Calculated properties

## TaB2 (tantalum diboride) (P6/mmm), interstitial oxygen atom (O_i), lowest-energy site, O coordinated by 2 B, relative to gas-phase O2
RPBE on rescaled r2SCAN geometries results
remark: not checked against measurements; the real crystal is probably full of vacancies, unlike this ideal one
heat of solution without zero-point correction: 1.89 eV
solution energy with zero-point vibrational energy (ZPVE) evaluated at the r2SCAN level: 1.97 eV

## a-Ga2O3, one Ne atom, lowest-energy site in one cell, centered 2.72 Å from the nearest atom of the pristine glass, shortest contact Ne–O 2.78 Å
rev-vdW-DF2 on r2SCAN+rVV10 geometries results
remark: not checked against measurements; a learned potential made the glass
solution energy (relative to the free gas, negative if bound): 0.03 eV

## TiTaN2 (I4_1/amd), substitutional rhenium impurity at the tantalum site (ReTa), ordered alloy
r2SCAN results
remark: not checked against measurements
heat of solution of rhenium (references: bulk Re and bulk Ta): 3.05 eV

## TiSi (titanium monosilicide) (Pnma), substitutional germanium impurity at the titanium site (GeTi), rich limits from the elemental reference phases or the onset of spontaneous vacancy formation, neglecting secondary compound phases
PBEsol on r2SCAN geometries results
remark: not checked against measurements
solution energy of Ge under Ti-rich conditions, relative to bulk Ge: 4.03 eV
solution energy of Ge under Si-rich conditions, relative to bulk Ge: 2.32 eV

## RhAl (rhodium aluminide) (Pm-3m), substitutional platinum impurity at the rhodium site (PtRh), rich limits from the elemental reference phases or the onset of spontaneous vacancy formation, neglecting secondary compound phases
optB86b-vdW on r2SCAN geometries results
remark: not checked against measurements
solution energy of Pt under Rh-rich conditions, relative to bulk Pt: 0.39 eV
solution energy of Pt under Al-rich conditions, relative to bulk Pt: -1.34 eV

## an extra Li atom in amorphous Ti35Al15N50, relaxed from the largest voids, mean over sites
PBEsol on r2SCAN geometries results
remark: not checked against measurements; a learned potential made the glass
solution energy relative to bulk Li: -0.78 eV

## interstitial Rh in amorphous Si2N2O, q = +2, midgap Fermi level, mean over the most stable site in each supercell
r2SCAN results
remark: not checked against measurements; a learned potential made the glass; the guest binds to a flaw of the glass in some cells
solution energy relative to bulk Rh: 4.89 eV
incorporation energy relative to an isolated Rh atom: -0.52 eV

## ZrSi2 (zirconium disilicide) (Cmcm), substitutional tungsten impurity at the silicon site (WSi), most favorable crystallographically distinct site
optB86b-vdW on r2SCAN geometries results
remark: not checked against measurements
heat of solution of tungsten (references: bulk W and bulk Si): 2.41 eV

## Mo3Al (Pm-3n), substitutional gold impurity at the aluminum site (AuAl), rich limits from the elemental reference phases or the onset of spontaneous vacancy formation, neglecting secondary compound phases
PBEsol on r2SCAN geometries results
remark: not checked against measurements
solution energy of Au under Mo-rich conditions, relative to bulk Au: 0.55 eV
solution energy of Au under Al-rich conditions, relative to bulk Au: 1.50 eV

## IrO2 (iridium(IV) oxide) (P4_2/mnm), substitutional zinc impurity at the oxygen site (ZnO)
optB86b-vdW on r2SCAN geometries results
remark: not checked against measurements
solution energy of Zn relative to bulk Zn and O2: 4.43 eV

## ScAl (Pm-3m), substitutional chromium impurity at the aluminum site (CrAl), rich limits from the elemental reference phases or the onset of spontaneous vacancy formation, neglecting secondary compound phases
RPBE on r2SCAN geometries results
remark: not checked against measurements
solution energy of Cr under Sc-rich conditions, relative to bulk Cr: 0.14 eV
solution energy of Cr under Al-rich conditions, relative to bulk Cr: 1.00 eV

## IrAl (Pm-3m), Cu on Ir's site
RPBE on r2SCAN geometries results
remark: not checked against measurements; may not be converged with the cell's size
heat of solution of copper (references: bulk Cu and bulk Ir): 1.18 eV

## TiB2 (titanium diboride) (P6/mmm), F bound to the Ti vacancy, relative to the defect-free crystal, F adjacent to 1 B, HF as F source and H2 as by-product, pure Ti as reservoir for the removed Ti
RPBE on rescaled r2SCAN geometries results
remark: not checked against measurements
heat of solution without zero-point correction: 8.71 eV
solution energy with zero-point vibrational energy (ZPVE) evaluated at the r2SCAN level: 8.68 eV

## Re (rhenium) (P6_3/mmc), substitutional potassium dopant (KRe)
r2SCAN results
remark: not checked against measurements; may not be converged with the cell's size
solution energy of K relative to bulk K: 7.85 eV

## V2N (divanadium nitride) (P-31m), substitutional cadmium impurity at the vanadium site (Cd_V), rich limits from the elemental reference phases or the onset of spontaneous vacancy formation, neglecting secondary compound phases
PBEsol on r2SCAN geometries results
remark: not checked against measurements
solution energy of Cd under V-rich conditions, relative to bulk Cd: 4.38 eV
solution energy of Cd under N-rich conditions, relative to bulk Cd: 2.70 eV

## interstitial Ru in amorphous Y2Si2O7, q = +4, midgap Fermi level, mean over the most stable site in each supercell
r2SCAN results
remark: not checked against measurements; a learned potential made the glass
incorporation energy relative to an isolated Ru atom: -0.80 eV